Computed values

## cubic AlIrCo4 [F-43m]
PBEsol results
electronic density of states near the Fermi level (within about 0.4 eV): 1.233 states/eV per atom
spin polarization P close to the Fermi level: -58.78 %
highest spin moment of any atom: 1.547 μ_B

## Hf3ZrRh2 [P4/mmm], neutral Hf vacancy (13-fold site), 24-atom cell
vdW-DF3-opt1 results
electronic density of states near the Fermi level (within about 0.4 eV): 0.867 states/eV per atom

## tetragonal TiCoAl5 [P4/mmm]
PBEsol results
electronic density of states near the Fermi level (within about 0.4 eV): 0.430 states/eV per atom

## monoclinic V3CrMn [C2/c]
r2SCAN results
electronic density of states near the Fermi level (within about 0.4 eV): 0.781 states/eV per atom